Crystal & Symmetry & Case & Method & Remark & Result \\
\hline
Ru3Ti2Zr & P4/mmm & - & HSE06 & - & density of states within about 0.2 eV of the Fermi energy 0.192 states/eV per atom \\
GaCuPdIr & F-43m & biaxially strained by -2% in the (001) plane & PBEsol & - & density of states within about 0.2 eV of the Fermi energy 0.349 states/eV per atom; avg. Fermi velocity vF 5.814 10⁵ m/s; elastic strain energy 5.088 meV/atom; average of the two in-plane principal stresses (tension taken as positive) -2.917 GPa \\
CuAl2 & Pmmm & - & HSE12s & doubtful: it relaxed to a cell whose proportions differ from the given one's by over 8% & density of states within about 0.2 eV of the Fermi energy 0.280 states/eV per atom \\
VB3 & C2/m & - & PBEsol & - & density of states within about 0.2 eV of the Fermi energy 0.181 states/eV per atom; Hill shear modulus 249.1 GPa; isotropic Young's modulus in the Voigt–Reuss–Hill (VRH) scheme 575.9 GPa; ν_VRH 0.156; longitudinal wave speed cL in a polycrystal 11.59 km s⁻¹; polycrystalline transverse sound velocity 7.399 km s⁻¹ \\
ZrGeS3Te & P3m1 & - & LDA & - & density of states within about 0.2 eV of the Fermi energy 0.231 states/eV per atom \\
Cu4AgNb & F-43m & - & WC & - & density of states within about 0.2 eV of the Fermi energy 0.473 states/eV per atom \\
Ca2PdAgP2 & P-6m2 & on the lattice of Ca2PdCuP2 & PBEsol & - & density of states within about 0.2 eV of the Fermi energy 0.174 states/eV per atom; intraband plasma frequency ωp (isotropic average) 4.209 eV; bare in-plane plasma frequency ωp,ab 5.152 eV; Drude plasma frequency for light polarized along c 0.219 eV; orientationally averaged ρλ figure of merit 24.32 10⁻¹⁶ Ω m²; basal-plane resistivity scaling figure of merit (ρ0λ) 16.23 10⁻¹⁶ Ω m² \\
Au2Pt2Mo & P-3m1 & [1-100] axis strained uniaxially by +2% & r²SCAN & - & density of states within about 0.2 eV of the Fermi energy 0.795 states/eV per atom; elastic strain energy 2.031 meV/atom; longitudinal stress in uniaxial tension (+) or compression (−) 1.981 GPa \\